Calculated properties

## wurtzite AlN [P63mc], Li(Al)–Sc(Al) pair, charge +1, spin 3/2, about Cs symmetry, nucleus: N with 2 Al at 1.86 Å, 1 Li at 1.99 Å and 1 Sc at 2.03 Å, 3.28 Å from the atom with the most spin
PBEsol on HSE06 geometries results
isotropic part of the nitrogen-14 hyperfine tensor: 4.66 MHz
¹⁴N dipolar HFCC A_dip (A∥ = A_iso + 2A_dip): 3.28 MHz
quadrupolar coupling constant CQ for nitrogen-14: 1.76 MHz
integrated spin magnetization in the atom's Voronoi volume: 0.332 electrons

## Mo2C [Pbcn], Ir migration by the interstitial mechanism, axes a < c < b
r²SCAN results
remark: not checked against measurements; a lower, disordered structure isn't counted
migration energy along [001]: 0.80 eV
barrier to long-range 3D migration: 1.40 eV
formation energy of the highest transition state for Ir migration, referenced to bulk Ir: 6.34 eV

## the aqueous reaction HOCl + SiH(OH)(GeH3)2 → HCl + SiH(OH)(GeH3)(OGeH3), undissociated molecules at 1 mol/L in pure water, no explicit solvent
DLPNO-CCSD(T)/CBS//B3LYP-D4 plus ωB97M-V/SMD solvation results
remark: checked against only a few measurements
reaction free energy at 25 °C: -371.2 kJ/mol

## Ir [Fm-3m], cleavage along a (111) plane doped with Nb at Ir sites, 1 Nb per 4 primitive in-plane unit cells (planar density 3.91 × 10¹⁴ cm⁻²), electrically neutral cell, fracture plane between layers initially 2.22 Å apart
PBEsol on rescaled r2SCAN geometries results
remark: the same calculation in r2SCAN missed its lab check
change in relaxed work of separation per Nb atom (bulk-to-surface segregation energy, negative if embrittling): 0.22 eV
relative change in relaxed W_sep vs. the pure crystal: 2.6 %

## amorphous Ga-Zn oxide (Ga:Zn = 1:5), Zn atom (bonded to 4 O; 2.90 Å from the defect) at interstitial H (charge +1; as a hydroxyl; nearest metals Zn at 2.5 Å, Zn at 2.5 Å, Ga at 2.7 Å, Zn at 2.9 Å and Zn at 3.3 Å)
LAK on r2SCAN geometries results
remark: such values missed their lab check; a learned potential made the glass
⁶⁷Zn C_Q: 25.5 MHz

## shorted capacitor of tetragonal (P42/nmc) Hf0.5Zr0.5O2 (100) between O-ended RuO2(100) electrodes, 8 cation planes thick, ordered alloy, clamped to the polar phase's lattice, pseudocubic indices, fourfold axis in the plane along the polar phase's long axis, rutile RuO2 strained to fit the film, abrupt single-domain model
r2SCAN+rVV10 results
remark: the same calculation in HSE06 missed its lab check; an electrode reconstructed
ΦBn averaged over both interfaces: 2.93 eV
hole injection barrier averaged over the top and bottom electrodes: 1.87 eV

## layered hexagonal (held flat) ZnO with Ca on 8.33% of the cation sites, clamped to the wurtzite phase's (0001) plane at +2% biaxial strain, one quasi-random Zn44Ca4O48 cell
GGA-PBEsol results
remark: not checked against measurements
a-axis lattice parameter: 3.338 Å
unit-cell edge c: 4.743 Å

## amorphous In-Ga-Zn oxide (In:Ga:Zn = 5:1:6), O atom (bonded to 2 In and 2 Zn; 3.69 Å from the defect) at an O vacancy holding one H (charge -1; as H on metal; the missing O was bonded to 3 In and 1 Ga; nearest metals In at 2.2 Å, In at 2.6 Å, Ga at 2.7 Å, In at 2.8 Å and In at 3.3 Å)
LAK on r2SCAN geometries results
remark: such values missed their lab check; a learned potential made the glass; it may ionize in a larger cell; metals trap two of the electrons, and in HSE06 such forms are almost never as stable as charge +1
oxygen-17 quadrupolar coupling C_Q: 1.54 MHz

## a-InZnO (In:Zn = 1:5), In atom (with a share of the trapped electrons; neighbours O at 2.18, 2.22 and 2.24 Å; H at 2.45 Å; nearest metal Zn at 2.98 Å; 1.72 Å from the defect) at an O vacancy holding one H (charge -1; as H on metal; the missing O was bonded to 2 In and 1 Zn; nearest metals In at 1.7 Å, Zn at 1.8 Å, In at 2.6 Å, Zn at 2.8 Å and In at 3.0 Å)
HSE06 on r2SCAN geometries results
remark: such values missed their lab check, which had only other elements; a learned potential made the glass; it may ionize in a larger cell; metals trap two of the electrons, and in HSE06 such forms are almost never as stable as charge +1
¹¹⁵In quadrupole coupling C_Q (eQV_zz/h): -296 MHz
asymmetry parameter of the nuclear quadrupole interaction: 0.43

## single-layer MoS2 with 1 of every 16 top-layer S atoms removed, etch step SF4(g) → F (on 3 Mo) + SF3 (near the surface, with no covalent bond to it) (SF4 breaking its S-F bond), 1.40 nm² slab model
r2SCAN+rVV10 results
remark: the path was followed in a higher electronic state; charges from the smooth valence density
combined Bader charge of the atoms originally in the gas phase, with the products still adsorbed: -0.97 e

## otherwise clean GaN(10-10) under −1.5% in-plane strain, reaction NH3(g) + CH3* → NH2* + CH4(g) (exchange with a surface group; the molecule's H atom bonds to the surface group's C atom, and the rest of the molecule stays on the surface) at a surface Ga atom, H adsorbed on a neighbouring N atom, 1.28 nm² slab cell
r2SCAN+rVV10 results
remark: not checked against measurements; a higher saddle may lie on the way; the barrier may be largely the molecule's release from another site; the saddle covers only a later part of the step; the saddle covers only part of the step
activation energy of the reverse reaction starting from the adsorbed products: 0.54 eV

## step MoOF4* + H* → MoOF3* + HF* on Mo(110) with a preadsorbed H coverage of 10.7 nm⁻², lateral cell area: 1.12 nm²
RPBE//rev-vdW-DF2 results
remark: the barrier may be too high, as the path starts above the reactants' lowest state; the clean surface's value is doubtful; the barrier may be too low, as DFT didn't follow the whole path
difference in gas-referenced transition-state energy between the covered and clean surfaces (covered − clean): 0.96 eV

## fluorinated m-HfO2(-111) at a coverage of 18.3 F atoms nm⁻², F atom (bonded to C; one of 3 alike) of intact adsorbed CF3COOH, 0.76 nm⁻² coverage
r2SCAN on r2SCAN+rVV10 geometries results
remark: the surface is metastable, as it has a lower form; a bond of the surface opens
ground-state q_Bader(F): -0.65 e
Bader charge on F in the core-hole state, including the charge of the hole: 0.08 e
screening electrons gained by the adsorbate with the core hole (Bader count, which overstates charge transfer): 0.07

## Ru [P63/mmc], substitutional-interstitial Mg-O pair (Mg on the Ru site), 96-site supercell, pair separation 3.11 Å, 2 common host neighbors, O coordinated by 4 Ru
RPBE on rescaled r2SCAN geometries results
remark: not checked against measurements
pair binding energy (positive when binding is favorable): 0.165 eV

## Ag [Fm-3m], free-standing 1.19 nm thick (111) film, 5 atomic layers, with 6.9 Cl atoms/nm² adsorbed in an ordered layer on the top face, 300 K, current along [1-21]
PBEsol on rescaled r2SCAN geometries results
remark: not checked against measurements; the adsorbed atoms are so close that they probably repel and overlap
ballistic-limit G/W: 11.6 G₀/nm
conductance per unit cross-section in the ballistic limit: 0.767 ×10¹⁵ S/m²
bulk-normalized ballistic conductance per area: 0.867
fraction of bulk conductivity at the same constant scattering time: 0.575
G_bal/G_bal,clean along the same crystal direction: 0.883

## amorphous Zr2Al2O7 network, reaction Zr-O + NH3 → Zr-NH2 + H-O of one molecule with one Zr-O bond, one typical reaction site, bond length 2.17 Å, first shell of the attacked Zr: 7 O, of the leaving O: 1 Al and 2 Zr at 97° and 107° to the bond
rev-vdW-DF2 on r2SCAN+rVV10 geometries results
remark: not checked against measurements; a learned potential made the glass; other bonds change too; the search is unsure in glasses with a metal
energy of the pre-reaction complex relative to the gas-phase molecule and the bare glass: 1.65 eV